First-principles data

| crystal | space group | case | method | remark | mean electron mass [m_e] | experimental value |
|---|---|---|---|---|---|---|
| Cu1 I1 Li2 S3 Te1 | Cm | - | PBE+D3 | - | 0.38 | - |
| ordered Ga$_{1.5}$In$_{0.5}$O$_3$ | Cm | 4 GPa | optB88-vdW | - | 0.20 | - |
| ordered Si$_{0.75}$Ge$_{0.25}$O$_2$ | Pmmm | uniaxial strain ∥ [100]: +1.5% | DFT-LDA | - | 0.49 | - |
| Mo1 S1 Te3 W1 | P3m1 | uniaxial strain ∥ [11-20]: +1% | rev-vdW-DF2 | - | 0.58 | - |
| silver plumbite (Ag$_2$PbO$_2$) | C2/c | - | vdW-DF-cx | doubtful: it relaxed to a cell whose proportions differ from the given one's by over 8% | 0.42 | - |
| ScInO3 | C2/m | - | optB86b-vdW | - | 0.43 | - |
| Al3 As1 P2 | P3m1 | lattice fixed to that of Ga$_3$P$_2$As | DFT (PBEsol) | - | 0.31 | - |
| Mo3WS8 | Imm2 | +0.5% biaxial strain in the (010) plane | GFN1-xTB (tight binding) | doubtful: it relaxed to a cell whose proportions differ from the given one's by over 8% | 0.81 | - |
| cadmium metastannate (CdSnO$_3$) | R32 | - | r2SCAN meta-GGA | - | 0.19 | - |
| Ba2 O6 Sc1 Ta1 | P4/mmm | - | r2SCAN meta-GGA | doubtful | 0.46 | - |
| δ-gallium monoselenide | P6$_3$mc | uniaxial strain ∥ [11-20]: +1% | r2SCAN+D3(BJ) | - | 0.14 | unstrained GaSe (phase not stated): electron mass 0.3 m_e (along c, direct-gap conduction band minimum) |
| Ga2 N3 Y1 | Immm | - | DFT (PBE) | - | 0.10 | - |
| ordered W$_{0.75}$Mo$_{0.25}$O$_3$ | P4mm | 8 GPa | DFT-LDA | doubtful: the gap is so narrow that the bands may be inverted | 0.21 | - |
| RbAlO2 | Fd-3m | - | DFT-LDA | - | 0.38 | - |
| B4PN3 | P-43m | - | DFT (PBE) | - | 0.36 | - |
| Ba1 Ca1 O6 Zr2 | Fm-3m | - | vdW-DF-cx | - | 0.49 | - |
| PbCdSSe | R3m | +3% biaxial strain in the (0001) plane, other dimensions held | vdW-DF-C09 | doubtful | 0.22 | - |
| Nb1 O10 Ta2 V1 | Pm | - | r2SCAN meta-GGA | doubtful | 1.97 | - |
| Ge6 Si5 Sn1 | C2 | uniaxial strain ∥ [010]: +2% | GFN1-xTB (tight binding) | doubtful | 0.25 | - |
| Al1 O3 Y1 | P3m1 | - | DFT-LDA | - | 0.39 | - |
| SnSi5C6 | P3m1 | +1.5% biaxial strain in the (0001) plane | DFT (PBE) | - | 0.41 | - |
| ordered SnS$_{1.5}$Se$_{0.5}$ | - | isolated sheet | AM05 | doubtful | 0.34 | - |
| InAlO3 | I4/mcm | - | DFT (PBEsol) | - | 0.20 | - |
| Cs2PbSnI6 | Pmc21 | +1.5% biaxial strain in the (001) plane | DFT (PBE) | - | 0.52 | - |
| Ga5 In1 S2 Se4 | Cm | +2.4% equibiaxial strain in (100) | PBE+D3 | - | 0.12 | - |
| aluminium arsenide (AlAs) | - | uniaxial strain ∥ [001]: +1.2% | PBE+D3(BJ) | - | 0.43 | unstrained AlAs (zincblende, F-43m): electron mass 0.35 m_e (300 K) |
| ordered W$_{0.25}$Mo$_{0.75}$O$_3$ | Pm | sheared by +2.25% between the [010] and [100] axes | DFT-LDA | - | 0.85 | - |
| NaLi7O4 | P-43m | - | DFT (PBEsol) | - | 0.61 | - |
| 8H-zinc monosulfide | - | -2% equibiaxial strain in (0001) | PBEsol+D3(BJ) | - | 0.17 | unstrained ZnS (phase not stated): electron mass 0.28 m_e (at Γ) |
| ordered GeS$_{0.5}$Te$_{0.5}$ | Cm | +2% equibiaxial strain in (001) | GLLB-SC | - | 0.25 | - |
| Li2 S4 Sn1 Zn1 | I-42m | - | SCAN | - | 0.28 | - |
| Al1 B1 Ga2 N4 | Pm | - | mBJ | - | 0.34 | - |